1. AlCp adsorbed on Al/Co-terminated CoAl(110): RPBE//rev-vdW-DF2 (remark: the same calculation in rev-vdW-DF2 missed its lab check on binding energies) G$_{ads}$ (harmonic), 10 Pa, 200 °C -1.07 eV, G$_{ads}$ (harmonic), 10 Pa, 300 °C -0.83 eV, G$_{ads}$ (harmonic), 10 Pa, 400 °C -0.59 eV
2. short-circuited ZrB$_2$(0001)/HfO$_2$(001)/ZrB$_2$(0001) capacitor with a polar Pca2_1 film and B-terminated electrodes, film: 8 cation layers, single domain, electrodes: AlB$_2$-type ZrB$_2$ strained to film, interfaces: abrupt, polarization reference: cubic fluorite: TASK on r2SCAN+rVV10 geometries (remark: the same calculation in HSE06 missed its lab check) conduction-band offset from the electrode Fermi level (P away from the interface) 2.97 eV, Schottky barrier for electrons Φ$_{Bn}$ (P toward the contact) 3.80 eV, p-type SBH (polarization away from the interface) 2.98 eV, E$_F$ − E$_V$ at the interface that the polarisation points towards 2.15 eV